Calculated properties

According to ωB97X-D3(BJ), gaseous SiF3(Me-amd)⁺ (doublet, cation of: (N,N'-dimethylacetamidinato)trifluorosilane) has a Hirshfeld spin population on the N,N'-dimethylacetamidinato ligand of 0.97.